Calculated properties

reaction Rh(acac)(cod)* → Rh(cod)* + acac* on Rh(211) precovered with 5.6 CH3 per nm², 1.78 nm² cell, acac: acetylacetonate, cod: 1,5-cyclooctadiene; harmonic transition-state theory on rev-vdW-DF2 (remark: this method missed its lab check on clean surfaces' barriers; the barrier may be too high, as the path starts above the reactants' lowest state; DFT didn't follow the whole path; may be too fast, as any rise to the separated fragments isn't counted); log10 of the forward rate constant in s⁻¹ (200 °C): 10.0; log10 of the forward rate constant in s⁻¹ (300 °C): 10.7; log10 of the forward rate constant in s⁻¹ (400 °C): 11.1; log10 of the reaction probability per collision from the gas (300 °C, if the layer doesn't block it): -0.6
Si dangling bond backed by two Si and one O, with the dangling-bond Si swapped for As, near the Al<sub>2</sub>O<sub>3</sub> interface on Si(001), 0.6 Å deep in Si, interface 2, bottom Si(001)/Al<sub>2</sub>O<sub>3</sub> interface; r2SCAN (remark: one site in one model; shallow levels aren't counted); stable charge with the Fermi level at the VBM of Si: -1 e; stable charge with the Fermi level at the CBM of Si: -2 e
Cu(111) (clean), band of the skeletal bend at N bonded to two C and two Cu (mixed with the antisymmetric Cu-N stretch of N bonded to two C and two Cu; the lower in wavenumber of 2 such; one mode per cell) at the reacting site after the step SiMe3(NMe2) → SiMe3* + NMe2*, cell area 0.9 nm²; r2SCAN+rVV10 (remark: such values missed their lab check in r2SCAN+rVV10; the product may have lower forms); harmonic wavenumber: 374 cm-1; harmonic wavenumber with D in place of H: 333 cm-1
amorphous InGaZnO4 of low density (4.75 g/cm³), O atom (bonded to 1 In, 1 Ga and 1 Zn; 3.77 Å from the defect) at an O vacancy holding one H (charge -1; as H on metal; the missing O was bonded to 3 In; nearest metals In at 1.7 Å, In at 1.7 Å, In at 2.2 Å, Zn at 3.1 Å and Zn at 3.3 Å); r2SCAN (remark: not checked against measurements; a learned potential made the glass; it may ionize in a larger cell; metals trap two of the electrons, and in HSE06 such forms are almost never as stable as charge +1; without the cell's charged background, about 0.2 eV higher per unit of positive charge; with the core hole its sign may differ); initial-state O 1s binding-energy shift (relative to its element's mean in the defect-free film): 0.08 eV; initial-state O 1s binding-energy shift (relative to the same atom without the defect): 0.19 eV
diamond (carbon), substitutional W dopant, charge -1, spin 1/2, about D2d symmetry, nucleus: C with 4 C at 1.53 to 1.55 Å, 4.38 Å from the atom with the most spin, mean of 4 alike; r2SCAN on HSE06 geometries (remark: in a test radical the isotropic part was over 25% off the all-electron value); isotropic ¹³C hyperfine coupling a: 3.89 MHz; axial ¹³C hyperfine coupling b (A∥ = a + 2b): 0.27 MHz
near-interfacial O_i defect in a SiO<sub>2</sub>/Si<sub>3</sub>N<sub>4</sub> stack, 0.5 Å inside a-SiO<sub>2</sub> from interface 2, Si coordination number 2 (q = +2) and 2 (q = -2); HISS (remark: one site in one model; includes a wider rearrangement of the stack; the defect moves or rebonds away from this site; not converged with the cell's size; the same calculation in HSE06 missed its lab check); transition level above valence band of amorphous Si3N4 (+2/+1): 0.43 eV
amorphous In-Ga-Zn oxide (In:Ga:Zn = 4:1:1), O atom (bonded to 3 In and 1 Ga; 3.15 Å from the defect) at an O vacancy (charge +2; the missing O was bonded to 2 In and 1 Ga; nearest metals In at 2.5 Å, Ga at 2.6 Å, In at 2.6 Å, In at 3.2 Å and In at 3.5 Å); LAK on r2SCAN geometries (remark: such values missed their lab check; a learned potential made the glass; the sign means little, as η is near 1); quadrupole coupling C_Q of ¹⁷O: -2.29 MHz
pristine monoclinic HfO<sub>2</sub>(001), S atom (bonded to 2 H, and to Hf of the surface; donating an H bond to O) of intact adsorbed H2S, adsorbed at an areal density of 0.95/nm²; r2SCAN on r2SCAN+rVV10 geometries (remark: the surface is metastable, as it has a lower form; at best metastable, as a reacted form is lower); Bader charge of S (ground state): -0.20 e; Bader charge of S (with the core hole, counting its charge): -0.18 e; adsorbate's gain of Bader electrons with the core hole (which overstates the charge transfer): 0.29
zincblende Si<sub>0.5</sub>Ge<sub>0.5</sub>, Pd dopant on a Si site, an ordered alloy, charge +1, spin 1/2, about C3v symmetry, nucleus: Ge with 3 Si at 2.39 to 2.42 Å and 1 Pd at 2.45 Å, 4.06 Å from the atom with the most spin, mean of 3 alike; HSE06 (remark: sensitive to the k-mesh; rough, as it's sensitive to the k-mesh; the isotropic part lacks core polarization); isotropic ⁷³Ge hyperfine coupling a: -4.33 MHz; axial ⁷³Ge hyperfine coupling b (A∥ = a + 2b): -1.77 MHz
the reactant complex of the gas-phase ligand exchange CuI + Al(CH3)2Cl → CuCl + Al(CH3)2I, singlet; ωB97M-V//ωB97X-D3(BJ) (remark: not checked against measurements); enthalpy at 298 K relative to the separated reactants: -117.9 kJ/mol
clean β-Si<sub>3</sub>N<sub>4</sub>(0001) surface, Cl atom (in Cl2HSi; bonded to Si) of reacted SiHCl3 (split into Cl2HSi (on N and Si) and Cl (on Si)), adsorbed at an areal density of 0.67/nm²; PBEsol ΔSCF on r2SCAN+rVV10 geometries (remark: its lab check passed, but had no case like this; the surface is metastable, as it has a lower form; other products may be lower); core-level Cl 2p3/2 binding energy (from the vacuum level of the adsorbate-free surface, calibrated to one measured line): 205.99 eV
amorphous ternary oxide containing indium and zinc in a mole ratio of 1 to 5, Zn atom (bonded to 4 O; 3.22 Å from the defect) at an O vacancy with one H 2.6 Å away (charge +1; as H on metal; the missing O was bonded to 1 In and 3 Zn; the metals nearest to the vacant site are Zn at 2.4 Å, Zn at 2.6 Å, Zn at 2.7 Å, In at 2.9 Å and Zn at 3.1 Å); HSE06 on r2SCAN geometries (remark: such values missed their lab check; a learned potential made the glass; includes a lasting rearrangement of the glass); quadrupole coupling C_Q of ⁶⁷Zn: -12.0 MHz